formula & space group & system & functional & remark & result \\
\hline
Li2CrV(PO4)2(OH)2 & P-1 & - & r²SCAN+SOC & - & Cr orbital magnetic moment (spin quantization axis along [−0.92 0.11 1]) -0.026 μB; V orbital magnetic moment (spin quantization axis along [−0.92 0.11 1]) -0.032 μB; Cr orbital magnetic moment (spin quantization axis along [−0.98 1 −0.50]) -0.024 μB; V orbital magnetic moment (spin quantization axis along [−0.98 1 −0.50]) -0.035 μB \\
Ni6TiZr5 & C2/m, monoclinic & - & r²SCAN & - & distance to the convex hull 43 meV/atom; cohesive energy (E_coh) 5.49 eV atom⁻¹; Fermi-level density of states 0.74 per eV per atom; bare electronic specific heat coefficient γ 21.0 mJ/(mol K²); crystal density 7.39 g/cc \\
Sr2NdTaO6 & P21/c & Nd vacancy & r²SCAN with HSE06 band edges & - & photoluminescence linewidth at 300 K for recombination of a conduction-band electron with the defect in charge state -2 0.70 eV \\
IrNi3 & Cmmm, orthorhombic & - & r²SCAN+SOC & - & MAE density 2.36 MJ/m³; MCA energy 0.23 meV per magnetic atom; anisotropy field 9.3 T; magnetic hardness parameter κ 2.71; theoretical (BH)_max 80 kJ/m³ \\
La5O2NS4 & C2/m, monoclinic & V_N defect & r²SCAN with HSE06 band edges & further charges may be stable & (1+/2+) charge transition level below the CBM 0.36 eV \\
LaNi2Pt3 & P6/mmm & - & r²SCAN & - & C12 130 GPa \\
Ba8PdP2 & C2/m & - & r²SCAN & - & formation energy from the elements -0.62 eV atom⁻¹ \\
TiZrMg & Cmcm, orthorhombic & - & r²SCAN & - & ⟨q_Bader⟩(Ti) -0.11 e \\
a-SiO2 covered by Ni3La & - & - & r²SCAN & a learned potential made the glass & W_sep (unrelaxed) 1.477 J m⁻² \\
Hg3RbCs2F12 & C2, monoclinic & - & r²SCAN shifted to the HSE06 gap & - & linear absorption coefficient (direct transitions, 589 nm) 16 per μm \\
Ni2S3 & R-3c, rhombohedral & - & r²SCAN+SOC & - & MAE density -0.36 MJ/m³; MCA energy -0.084 meV per magnetic atom \\
ordered Bi2Se0.5S2.5 & C2/m, monoclinic & positive charge carriers (holes) & r²SCAN+SOC & The undoped crystal's own electrons and holes change the coefficient by 10 μV/K or more up to 10¹⁸ per cm³ at 300 K, up to 10²⁰ at 600 K and up to 10²⁰ at 900 K, and the second set's often at heavier doping and lower temperature too. Those values, of which some even have their sign reversed, hang on the gap, and on giving electrons and holes the same relaxation time. r2SCAN usually makes a gap too narrow. HSE06 gives these bands a gap of 0.44 eV & thermoelectric power at 900 K and a carrier density of 1e+20 cm⁻³ 30 μV K⁻¹ \\